{"compound": "CaCdAl4Ge2", "space_group": "R-3m", "system": "constrained to the CaCuAl4Ge2 lattice", "method": "r²SCAN", "calculated Eg [eV]": 0.0}
{"compound": "Mg4ZnGa", "space_group": "P4/mmm", "method": "SCAN+rVV10", "density of states within about 0.2 eV of the Fermi energy [states/eV per atom]": 0.360}
{"compound": "lead scandium niobate (Pb2ScNbO6)", "space_group": "C2/m", "method": "HSE06", "E_form [eV/atom]": -2.4}
{"compound": "Ti4AlPbC2", "space_group": "P-6m2", "method": "PET-OMat-S (machine-learned potential)", "K0 [GPa]": 127}
{"compound": "PtTe", "space_group": "P6_3/mmc", "method": "vdW-DF3-opt1", "density of states within about 0.2 eV of the Fermi energy [states/eV per atom]": 0.566, "⟨vF⟩ [10⁵ m/s]": 6.571}
{"compound": "GeSiO4", "space_group": "C2221", "method": "GW (G0W0 from PBE)", "calculated Eg [eV]": 7.4}
{"compound": "Ni7Pb", "space_group": "P-6m2", "method": "BLYP", "remark": "doubtful: it includes the strain energy of another functional's geometry", "E_form [eV/atom]": 0.3}
{"compound": "InSeF", "space_group": "C2/m", "method": "vdW-DF-cx", "E_form [eV/atom]": -1.4}
{"compound": "RaCaScBiO6", "space_group": "F-43m", "method": "PBEsol", "average volume per atom [Å3/atom]": 14}
{"compound": "SrAuO2", "space_group": "C2/m", "system": "uniaxial strain ∥ [010]: -1.5%, transverse dimensions constant", "method": "MS-B86bl", "strain energy [meV atom⁻¹]": 2.096, "σ (uniaxial, tension positive) [GPa]": -2.428}
{"compound": "1T-ZrSe2", "space_group": "P-3m1", "system": "at 0.5 GPa", "method": "r2SCAN+D3(BJ)", "elastic constant C33 [GPa]": 46.77, "elastic constant C44 [GPa]": 13.43}
{"compound": "La2NiPdZn", "space_group": "Imm2", "method": "HSE06", "softest optical mode frequency at q = 0 (negative if unstable) [cm^-1]": 73.21}
{"compound": "CaGa4O7", "space_group": "C2/c", "system": "+1.5% uniaxial strain along [010], other dimensions held", "method": "EV93", "electron effective mass [m₀]": 0.39}
{"compound": "tin disulfide (SnS2)", "system": "sheet, biaxial in-plane strain ε = +3%", "method": "r²SCAN", "valence band maximum below the vacuum level [eV]": 7.3}
{"compound": "Li2HgGeS3Se", "space_group": "Cc", "method": "PBEsol", "E_form [eV/atom]": -0.7}
{"compound": "Zr2Ti2Au", "space_group": "Cmmm", "method": "PET-OMat-S (machine-learned potential)", "remark": "without LO-TO splitting", "highest Γ-point phonon frequency [cm^-1]": 226}
{"compound": "Rb2CdGeSe4", "space_group": "I-4", "method": "PBEsol", "hole effective mass mh* harmonically averaged over directions [m₀]": 0.646, "median photon energy of the optical transitions [eV]": 4.785}
{"compound": "MnNi2Co3", "space_group": "C2/m", "method": "PBEsol+DMFT", "largest local d moment surviving at long times in the paramagnet [Bohr magnetons]": 2.325, "maximum equal-time d-shell moment [Bohr magnetons]": 2.921}
{"compound": "Sc4AuAg2Cd", "space_group": "R-3m", "method": "r²SCAN", "elastic constant C33 [GPa]": 165.3, "elastic constant C44 [GPa]": 30.72, "VRH Poisson's ratio": 0.323, "aggregate compressional wave velocity VP [km s⁻¹]": 4.383, "transverse wave speed cT in a polycrystalline solid [km s⁻¹]": 2.243, "Debye temperature derived from elastic moduli [K]": 274.6}
{"compound": "Ta8V", "space_group": "I4/mmm", "method": "r²SCAN", "average volume per atom [Å3/atom]": 18}
{"compound": "NaAlZr2O6", "space_group": "Pmm2", "method": "HSE06@PBE", "calculated Eg [eV]": 4.0}
{"compound": "LaCoIr", "space_group": "Imma", "method": "BLYP", "softest optical mode frequency at q = 0 (negative if unstable) [cm^-1]": 65.64}
{"compound": "Sn5Se6", "space_group": "R-3m", "method": "r2SCAN+rVV10", "cell parameter a [Å]": 4.108, "cell length c [Å]": 60.16, "D_calc [g/cc]": 6.047, "mean distance to the closest neighbouring atom [Å]": 2.835, "shortest Sn–X distance (X in the first shell) [Å]": 2.767, "maximum first-shell Sn–neighbour separation r_max [Å]": 3.165}
{"compound": "LiSeAsS", "space_group": "Cm", "system": "under biaxial strain of -1% in the (100) plane", "method": "PBEsol", "electron effective mass [m₀]": 0.10}